Simulation summary

Task: estimate the HSE06+TS (on r²SCAN+rVV10's structures) result for NaCHN4·H2O (space group Pmma) (scheme: MBD-FI, parts: layers) (remark: unreliable with an alkali metal).
Answer: HSE06+TS exfoliation energy 64.4 meV/Å²

Task: estimate the hybrid DFT (HSE06) result for CuPtSbS3 (space group P212121).
Answer: formation energy -0.44 eV atom⁻¹

Q: What does r²SCANh give for Hf1 O8 Se8 Zr7 (space group R3, rhombohedral)?
A: The volume per atom is 16.5 Å³/atom.

Q: What does DFT (r2SCAN) give for Zr2AuIn (space group P4/mmm)?
A: The crystallographic density Dx is 9.91 g/cc, the E_hull (compound itself excluded from the hull) is 23 meV/atom, the cohesive energy per atom is 4.79 eV atom⁻¹ and the DOS at EF is 0.73 per eV per atom.

Q: What does r²SCAN+rVV10 give for In2SnSe (space group P-3m1)?
A: The bulk modulus B0 is 36 GPa.

Task: estimate the DFT (r2SCAN) result for Ca4 Mn1 O6 (space group R-3c, rhombohedral).
Answer: crystallographic density Dx 3.85 g/cc, E_hull (compound itself excluded from the hull) 16 meV/atom and cohesive energy per atom 5.55 eV atom⁻¹

Task: estimate the DFT (r2SCAN) result for Ga8 O14 Si1 (space group Pmc2_1, orthorhombic).
Answer: shear modulus 51 GPa and Young's modulus of elasticity 130 GPa

Task: estimate the DFT (r2SCAN) result for Gd3InSi (space group I4/mcm).
Answer: bulk modulus B0 62 GPa

Task: estimate the DFT (r2SCAN) result for the (11-20) facet of lanthanum disilicide (LaSi2) (space group P6/mmm, hexagonal).
Answer: workfunction 3.50 eV

Q: What does HSEsol give for Ba1 Ga1 Nd1 O4 (space group P2_12_12_1, orthorhombic) (remark: 4f levels left out)?
A: The theoretical minimum direct band gap is 5.50 eV and the theoretical E_gap with SO coupling is 5.44 eV.

Task: estimate the r²SCAN+rVV10 result for ordered CuTe0.25S0.75 (space group Pmn2_1, orthorhombic) (remark: with most of the surface rearranged).
Answer: elongation of the equilibrium crystal shape 1, equilibrium crystal shape (ECS) flatness 1.003, area fraction of the dominant facet family in the Wulff shape 22 %, weighted surface energy of the Wulff shape 0.58 J/m^2, ΔEf (5 nm particle) -0.116 eV atom⁻¹ and sphericity of the Wulff shape 0.96

Q: What does r²SCAN+rVV10 give for the C6 F6 N4 O2 (011) surface (space group P2_1/c, monoclinic)?
A: The γ_surf is 0.13 J/m^2.

Task: estimate the r²SCAN+rVV10 result for ordered Hg0.8Cd0.2S (space group P3m1, trigonal).
Answer: magnetization M 0.00 μ_B/atom

Task: estimate the r²SCAN+rVV10 result for EuMg2Al2N4 (space group Cm).
Answer: formation energy -1.32 eV atom⁻¹

Q: What does G0W0 with the Bethe-Salpeter equation (from r²SCAN) give for indium disilicate (In2Si2O7) (space group C2/m, monoclinic)?
A: The theoretical optical gap E_opt from G_0W_0 plus the Bethe-Salpeter equation is 5.24 eV, the lowest direct exciton energy (G0W0+BSE) is 5.30 eV and the theoretical Eb of the optical-gap exciton is 0.47 eV.

Q: What does DFT (r2SCAN) give for Nb4 O13 Sr4 Ta2 (space group I4/mmm, tetragonal) (NSP calculation)?
A: The formation energy is -2.90 eV atom⁻¹.